Simulation summary

compound, case, functional, remark, result
W at the hcp Ru Σ7 (21-30)[0001] symmetric tilt GB, 0.61 nm² per solute atom, r2SCAN, only its sign was checked against measurements; the host has moments that may be an artifact, "Rice-Wang ΔW_sep per solute, no solute migration to a better surface site after cleavage (< 0 embrittling) 0.50 eV; change in work of separation per unit area (solute left in its as-cleaved position) 0.13 J m⁻²"
Mg at the Σ3 (111)[1-10] symmetric tilt grain boundary in bcc Mo, one solute atom per 0.69 nm², RPBE, only its sign in r2SCAN was checked against measurements, "Rice-Wang ΔW_sep per solute, most favorable free-surface site on either side of the fracture (< 0 embrittling) -1.06 eV"